Computed values

C in Fd-3m, interstitial Ni, neutral / HSE06 (partly with r2SCAN force constants) + T-matrix (remark: not checked against measurements; from a small supercell, whose images affect the defect strongly; rough, as an atom is too loosely held to be harmonic) / phonon-scattering resonance frequency f_res: 5.2 THz
4H-SiC, H in an interstitial position, 4H polytype, charge -1 / r2SCAN + T-matrix (remark: not checked against measurements; the defect's scattering is probably a little low; a weak resonance can come from the cell's size) / phonon-scattering resonance frequency f_res: 7.0 THz